amorphous Al₀.₄₆Hf₀.₂₇Y₀.₂₇O₀.₇₁₈N₀.₆₁₁ by r²SCAN with HSE06's shift (remark: a learned potential made the glass) => calculated Tauc-plot optical bandgap 3.70 eV, n(633 nm) 2.169
amorphous 59HfO₂-41SiO₂ (mol%) by r²SCAN with HSE06's shift (remark: a learned potential made the glass) => calculated Tauc-plot optical bandgap 5.90 eV, n(633 nm) 1.840
amorphous 42.9In₂O₃-42.9SiO₂-14.3ZnO (mol%) by r²SCAN with HSE06's shift (remark: a learned potential made the glass) => calculated Tauc-plot optical bandgap 2.88 eV, n(633 nm) 1.900
amorphous Si₀.₅₅Ca₀.₁₈Mg₀.₁₈B₀.₀₉O₀.₉₇₁N₀.₄₁₆ by r²SCAN with HSE06's shift (remark: a learned potential made the glass) => calculated Tauc-plot optical bandgap 5.23 eV, n(633 nm) 1.719
amorphous 84HfO₂-16WO₃ (mol%) by r²SCAN (remark: a learned potential made the glass) => static relative permittivity ε_r 16.5
amorphous 55.7HfO₂-41.2ZrO₂-3.1Al₂O₃ (mol%) by r²SCAN+rVV10 (remark: a learned potential made the glass) => ρ 7.658 g/cm^3, Young's modulus (Y) 157 GPa, average cation CN 6.41, mean bond length ⟨d⟩ 2.101 Å, ΔE_form -3.68 eV/atom
amorphous 65B₂O₃-35Na₂O (mol%) by r²SCAN with HSE06's shift (remark: a learned potential made the glass) => calculated Tauc-plot optical bandgap 6.59 eV, n(633 nm) 1.504
amorphous Ge₄₀Sb₂₉Se₃₁ by r²SCAN with HSE06's shift (remark: a learned potential made the glass; this method failed a lab check: Tauc gap, between like materials) => calculated Tauc-plot optical bandgap 0.440 eV